At the HISS level, interstitial W in monoclinic HfO2 (space group P21/c) (net spin 0 μB at charge +4 and 1 μB at charge +3) (remark: the spin is unsure; a lower electronic state was found; an unsure charge correction; the host also self-traps holes; such barriers missed their lab check, and real ones can be far lower) shows a classical capture barrier from the configuration-coordinate curves (hole capture at charge +3) of 0.88 eV and a Marcus capture barrier (hole capture at charge +3) of 0.82 eV.
According to r2SCAN, an Au–Ga defect pair (Au_Si–Ga_Si) in diamond cubic elemental silicon (space group #227) (total magnetization (μB): 1 for q = -1, 0 for q = -2) (remark: one charge would lose its carrier to a band; from an extrapolated curve; such barriers missed their lab check, and real ones can be far lower) has a classical capture barrier from the configuration-coordinate curves (electron capture at charge -1) of 0.15 eV.
According to r2SCAN, Os on Ti's site in rutile TiO2 (space group P42/mnm) (net spin 2 μB at charge 0 and 1 μB at charge -1) (remark: depends on the cell's size; the host also self-traps holes; such barriers missed their lab check, and real ones can be far lower) has a classical capture barrier from the configuration-coordinate curves (hole capture at charge -1) of 1.02 eV.
According to HISS, a vacancy of F in CaF2 (space group Fm-3m) (net spin 0 μB at charge +1 and 1 μB at charge 0) (remark: such barriers missed their lab check, and real ones can be far lower) has a classical capture barrier from the configuration-coordinate curves (electron capture at charge +1) of 0.00 eV and a Marcus capture barrier (electron capture at charge +1) of 0.00 eV.
At the r2SCAN level, Cu incorporated on the La sublattice in hexagonal lanthanum sesquioxide (space group #164) (total magnetization (μB): 0 for q = 0, 1 for q = -1) (remark: it has rearranged away from the named sites; the host also self-traps holes; such barriers missed their lab check, and real ones can be far lower) shows a classical capture barrier from the configuration-coordinate curves (hole capture at charge -1) of 0.02 eV and a Marcus capture barrier (hole capture at charge -1) of 0.01 eV.
According to r2SCAN, La on Al's site in α-Al2O3 (space group R-3c) (net spin 1 μB at charge +1 and 0 μB at charge 0) (remark: from an extrapolated curve; such barriers missed their lab check, and real ones can be far lower) has a classical capture barrier from the configuration-coordinate curves (hole capture at charge 0) of 0.04 eV and a Marcus capture barrier (hole capture at charge 0) of 0.05 eV.
At the HSE06 level, Mg on Al's site in rhombohedral LaAlO3 (space group R-3c) (net spin 3 μB at charge +2 and 2 μB at charge +1) (remark: the carrier changes its orbital on the way; from an extrapolated curve; such barriers missed their lab check, and real ones can be far lower) shows a classical capture barrier from the configuration-coordinate curves (hole capture at charge +1) of 0.18 eV and a Marcus capture barrier (hole capture at charge +1) of 0.21 eV.
According to DD-r2SCAN, a Be–vacancy defect pair (Be_Ga–Vac_O) in monoclinic gallium sesquioxide (Ga site with 4 O neighbours at a mean 1.84 Å and O site with 3 Ga neighbours at a mean 1.91 Å, magnetic moment 1 μ_B at q = 0 and 0 μ_B at q = -1, metastable configuration at q = -1) (remark: one charge is never the lowest (negative U); from an extrapolated curve; such barriers missed their lab check, and real ones can be far lower) has a classical capture barrier from the configuration-coordinate curves (electron capture at charge 0) of 0.06 eV and a Marcus capture barrier (electron capture at charge 0) of 0.09 eV.
At the r2SCAN level, Mn on B's site in BN (space group F-43m) (net spin 2 μB at charge +2 and 1 μB at charge +1) (remark: such barriers missed their lab check, and real ones can be far lower) shows a classical capture barrier from the configuration-coordinate curves (hole capture at charge +1) of 0.01 eV and a Marcus capture barrier (hole capture at charge +1) of 0.01 eV.
At the r2SCAN level, Os incorporated on the Sn sublattice in rutile tin(IV) oxide (space group #136) (N↑ − N↓ equivalent to 2 μB at q = +2 and 3 μB at q = +1, higher-lying local minimum at q = +2) (remark: a lower electronic state was found; such barriers missed their lab check, and real ones can be far lower) shows a classical capture barrier from the configuration-coordinate curves (electron capture at charge +2) of 0.19 eV, a Marcus capture barrier (electron capture at charge +2) of 0.23 eV, a classical capture barrier from the configuration-coordinate curves (hole capture at charge +1) of 0.06 eV and a Marcus capture barrier (hole capture at charge +1) of 0.06 eV.
At the DD-r2SCAN level, N incorporated on the O sublattice in monoclinic zirconium(IV) oxide (space group #14) (oxygen site having 3 zirconium neighbours, mean distance 2.09 Å, excess of spin-up over spin-down worth 1 μB at charge 0 and 0 μB at charge -1, charge -1 relaxed to a metastable form) (remark: one charge is never the lowest (negative U); such barriers missed their lab check, and real ones can be far lower) shows a classical capture barrier from the configuration-coordinate curves (electron capture at charge 0) of 1.27 eV and a Marcus capture barrier (electron capture at charge 0) of 1.12 eV.
At the HSE06 level, As on N's site in wurtzite AlN (space group P63mc) (net spin 1 μB at charge +1 and 0 μB at charge 0) (remark: from an extrapolated curve; such barriers missed their lab check, and real ones can be far lower) shows a classical capture barrier from the configuration-coordinate curves (hole capture at charge 0) of 0.13 eV.
At the HSE06 level, a S–Sn defect pair (S_Ge–Sn_Ge) in diamond-cubic germanium (total magnetization (μB): 1 for q = +1, 0 for q = 0) (remark: it has rearranged away from the named sites; one vibration describes it poorly; such barriers missed their lab check, and real ones can be far lower) shows a classical capture barrier from the configuration-coordinate curves (hole capture at charge 0) of 0.05 eV.
According to HISS, a N–Si defect pair (N_O–Si_Ga) in indium gallium zinc oxide (space group #10) (ordered-cation model, O site with local environment Ga×2, Zn×2, mean 2.03 Å, N↑ − N↓ equivalent to 1 μB at q = +1 and 0 μB at q = 0) (remark: such barriers missed their lab check, and real ones can be far lower) has a classical capture barrier from the configuration-coordinate curves (electron capture at charge +1) of 0.06 eV, a Marcus capture barrier (electron capture at charge +1) of 0.05 eV, a classical capture barrier from the configuration-coordinate curves (hole capture at charge 0) of 0.18 eV and a Marcus capture barrier (hole capture at charge 0) of 0.12 eV.
At the HISS level, Au incorporated on the Ti sublattice in tetragonal strontium titanium trioxide (total magnetization (μB): 0 for q = -1, 1 for q = -2) (remark: one charge is never the lowest (negative U); depends on the cell's size; may include a distortion of the host itself; such barriers missed their lab check, and real ones can be far lower) shows a classical capture barrier from the configuration-coordinate curves (electron capture at charge -1) of 0.02 eV, a Marcus capture barrier (electron capture at charge -1) of 0.02 eV, a classical capture barrier from the configuration-coordinate curves (hole capture at charge -2) of 0.59 eV and a Marcus capture barrier (hole capture at charge -2) of 0.41 eV.
According to r2SCAN, a Sc–C defect pair (Sc_Si–C_i) in 4H-carborundum (Si_k site, net magnetic moment 0 μB when the charge is -1 and 1 μB when it is -2) (remark: such barriers missed their lab check, and real ones can be far lower) has a classical capture barrier from the configuration-coordinate curves (electron capture at charge -1) of 0.01 eV, a Marcus capture barrier (electron capture at charge -1) of 0.01 eV and a Marcus capture barrier (hole capture at charge -2) of 2.17 eV.